First-principles data

## a-InGaZnO (In:Ga:Zn = 1:4:1), In atom (neighbours O at 2.03, 2.05, 2.07 and 2.07 Å; nearest metal Ga at 3.15 Å; 4.77 Å from the defect) at an O vacancy (charge +1; the missing O was bonded to 3 Ga; nearest metals Ga at 1.8 Å, Ga at 2.1 Å, Ga at 3.0 Å, Zn at 3.1 Å and Ga at 3.5 Å)
LAK on r2SCAN geometries results
remark: a learned potential made the glass; this form is never the stable one in HSE06
integrated s spin density within the atom's PAW sphere: 0.006 electrons
p spin population ρ_p inside the atom's PAW sphere: 0.003 electrons
d-projected spin population within the atomic PAW sphere: 0.000 electrons

## a-InGaZnO (In:Ga:Zn = 2:3:1), O atom (bonded to 2 In, 1 Ga and 1 Zn at 1.89 to 2.24 Å), quenched, defect-free, sample ID 4
r2SCAN with semicore states results
remark: such values missed their lab check; a learned potential made the glass
¹⁷O quadrupolar coupling constant C_Q: 2.95 MHz

## α-cristobalite SiO2(101) with 4.9 single silanols per nm², band of the Si-O stretch of OH bonded to Si (mixed with the bend of OH bonded to Si; the lower in wavenumber of 2 such; one mode per cell) at the reacting site after the step O-HfCl3* + H2O → O-HfCl2(OH)* + HCl (earlier: HfCl4 binds at O-H and loses Cl as HCl), 1.6 nm² cell
rev-vdW-DF2 results
remark: such values missed their lab check in r2SCAN+rVV10; the product may have lower forms
ω_harm: 905 cm^-1

## the third intermediate in the aqueous cleavage of the Si-O bond of Si(NH2)3-OSiH3 (a cluster model of silicon oxynitride) by HO2⁻ (keeping its O-O bond), 3 further explicit waters, etchant at 1 mol/L, associative path; at this point: adduct
B3LYP-D4/C-PCM results
Si(central)–O(leaving) bond length: 1.772 Å